First-principles data

| Compound | Case | Method | Remark | Shift of the vacuum level from the unmodified surface (against the potential deep in the slab) [eV] |
|---|---|---|---|---|
| (0001)-oriented β-phase Si₃N₄ with surface densities of 6.0 F/nm² and 6.0 NH/nm², onto which 1.3 HF/nm² have then adsorbed | 1.50 nm² supercell | rev-vdW-DF2//r²SCAN+rVV10 | a rebuilt layer, which a real surface needn't reach | -0.23 |